DFT results

| Compound | Case | Method | Remark | Initial-state O 1s core-level shift (CLS) from the mean O binding energy in the defect-free film [eV] | Initial-state O 1s core-level binding energy shift relative to the same atom in the defect-free structure [eV] |
|---|---|---|---|---|---|
| InGaZnO4 (amorphous) | O atom (neighbours Ga at 1.90 Å (which has 3 O), In at 2.12 Å (5 O), In at 2.12 Å (5 O); 3.16 Å from the defect) at an O vacancy holding one H (charge -1; as H on metal; the missing O was bonded to 2 In and 1 Ga; nearest metals In at 1.9 Å, In at 2.5 Å, Ga at 3.1 Å, Ga at 3.7 Å and Ga at 3.8 Å) | DFT-r2SCAN | not checked against measurements; a learned potential made the glass; it may ionize in a larger cell; metals trap two of the electrons, and in HSE06 such forms are almost never as stable as charge +1; without the cell's charged background, about 0.2 eV higher per unit of positive charge; with the core hole its sign may differ | -0.19 | -0.31 |
| amorphous InGaZnO_x (In/Ga/Zn molar ratio 4/2/3) | O atom (bonded to 2 In and 1 Zn; 1.69 Å from the defect) at interstitial H (charge +1; as a hydroxyl; nearest metals Zn at 2.4 Å, In at 2.5 Å, Zn at 2.6 Å, In at 2.7 Å and Ga at 3.0 Å) | DFT-r2SCAN | not checked against measurements; a learned potential made the glass; without the cell's charged background, about 0.2 eV higher per unit of positive charge; with the core hole its sign may differ | 0.27 | 0.53 |
| amorphous In-Zn oxide (In:Zn = 1:1) | O atom (bonded to 3 In and 1 Zn; to 2 In and 1 Zn without the defect; 3.03 Å from the defect) at interstitial H (charge -1; as a hydroxyl; nearest metals In at 2.6 Å, In at 2.6 Å, Zn at 2.7 Å, In at 2.7 Å and In at 2.9 Å) | DFT-r2SCAN | not checked against measurements; a learned potential made the glass; it may ionize in a larger cell; metals trap two of the electrons, and in HSE06 such forms are almost never as stable as charge +1; without the cell's charged background, about 0.2 eV higher per unit of positive charge; with the core hole its sign may differ | 0.23 | -0.07 |
| amorphous InGaZnO_x (In/Ga/Zn molar ratio 3/2/1) | O atom (bonded to 3 In and 1 Ga; 2.46 Å from the defect) at interstitial H (charge -1; as a hydroxyl; nearest metals Zn at 2.3 Å, Ga at 2.5 Å, In at 2.7 Å, In at 2.7 Å and In at 2.7 Å) | DFT-r2SCAN | not checked against measurements; a learned potential made the glass; it may ionize in a larger cell; metals trap two of the electrons, and in HSE06 such forms are almost never as stable as charge +1; includes a lasting rearrangement of the glass; without the cell's charged background, about 0.2 eV higher per unit of positive charge; with the core hole its sign may differ | -0.01 | -0.10 |
| amorphous InGaZnO_x (In/Ga/Zn molar ratio 10/1/1) | O atom (of a hydroxyl; neighbours In at 2.08 Å (which has 5 O), In at 2.21 Å (6 O); H at 0.983 Å; 0.98 Å from the defect) at interstitial H (charge -1; as a hydroxyl; nearest metals In at 2.5 Å, In at 2.8 Å, In at 2.8 Å, Ga at 2.8 Å and Zn at 2.9 Å) | DFT-r2SCAN | not checked against measurements; a learned potential made the glass; it may ionize in a larger cell; metals trap two of the electrons, and in HSE06 such forms are almost never as stable as charge +1; includes a lasting rearrangement of the glass; without the cell's charged background, about 0.2 eV higher per unit of positive charge; with the core hole its sign may differ | -0.04 | 0.17 |
| amorphous InGaZnO_x (In/Ga/Zn molar ratio 2/1/1) | O atom (bonded to 2 In, 1 Ga and 1 Zn; 3.39 Å from the defect) at interstitial H (charge +1; as a hydroxyl; nearest metals Zn at 2.5 Å, In at 2.5 Å, In at 2.6 Å, Ga at 2.7 Å and In at 3.1 Å) | DFT-r2SCAN | not checked against measurements; a learned potential made the glass; without the cell's charged background, about 0.2 eV higher per unit of positive charge; with the core hole its sign may differ | 0.26 | 0.05 |
| amorphous InGaZnO_x (In/Ga/Zn molar ratio 1/1/2) | O atom (bonded to 1 Ga and 3 Zn; 2.54 Å from the defect) at interstitial H (charge +1; as a hydroxyl; nearest metals Ga at 2.5 Å, Zn at 2.6 Å, Zn at 2.6 Å, Ga at 2.7 Å and In at 2.7 Å) | DFT-r2SCAN | not checked against measurements; a learned potential made the glass; without the cell's charged background, about 0.2 eV higher per unit of positive charge; with the core hole its sign may differ | 0.42 | 0.13 |
| Ga2O3 (amorphous) | O atom (bonded to 3 Ga; 2.65 Å from the defect) (the 2nd highest in shift of 3 such) at an O vacancy holding two H (charge +2; as one H on metal and a hydroxyl; the missing O was bonded to 3 Ga; nearest metals Ga at 1.8 Å, Ga at 1.9 Å, Ga at 2.4 Å, Ga at 3.1 Å and Ga at 3.5 Å) | DFT-r2SCAN | not checked against measurements; a learned potential made the glass; without the cell's charged background, about 0.2 eV higher per unit of positive charge; with the core hole its sign may differ | -0.27 | 0.38 |
| amorphous oxide of In and Ga in the atomic ratio 1:5 | O atom (bonded to 3 Ga; 3.67 Å from the defect) at an O vacancy holding one H (charge -1; as H on metal; the missing O was bonded to 3 Ga; nearest metals Ga at 1.8 Å, Ga at 1.9 Å, Ga at 2.2 Å, Ga at 3.3 Å and Ga at 3.9 Å) | DFT-r2SCAN | not checked against measurements; a learned potential made the glass; metals trap two of the electrons, and in HSE06 such forms are almost never as stable as charge +1; without the cell's charged background, about 0.2 eV higher per unit of positive charge; with the core hole its sign may differ | 0.98 | -0.03 |
| amorphous oxide of In and Ga in the atomic ratio 1:1 | O atom (bonded to 2 In and 1 Ga; 3.69 Å from the defect) at an O vacancy (charge +2; the missing O was bonded to 1 In and 2 Ga; nearest metals Ga at 2.3 Å, Ga at 2.3 Å, Ga at 2.6 Å, Ga at 2.8 Å and In at 3.1 Å) | DFT-r2SCAN | not checked against measurements; a learned potential made the glass; without the cell's charged background, about 0.2 eV higher per unit of positive charge; with the core hole its sign may differ | 0.22 | 0.27 |
| amorphous oxide of In and Zn in the atomic ratio 1:3 | O atom (bonded to 3 In and 1 Zn; 2.63 Å from the defect) at an O vacancy holding two H (charge +2; as one H on metal and a hydroxyl; the missing O was bonded to 1 In and 3 Zn; nearest metals Zn at 2.0 Å, Zn at 2.3 Å, Zn at 2.4 Å, In at 2.4 Å and Zn at 3.2 Å) | DFT-r2SCAN | not checked against measurements; a learned potential made the glass; without the cell's charged background, about 0.2 eV higher per unit of positive charge; with the core hole its sign may differ | 0.50 | 0.20 |
| amorphous InGaZnO_x (In/Ga/Zn molar ratio 5/1/3) | O atom (bonded to 2 In and 1 Zn; 2.67 Å from the defect) at an O vacancy holding two H (charge +2; as one H on metal and a hydroxyl; the missing O was bonded to 3 In and 1 Ga; nearest metals Ga at 1.8 Å, In at 2.3 Å, In at 2.3 Å, In at 2.3 Å and In at 3.5 Å) | DFT-r2SCAN | not checked against measurements; a learned potential made the glass; without the cell's charged background, about 0.2 eV higher per unit of positive charge; with the core hole its sign may differ | -0.18 | -0.12 |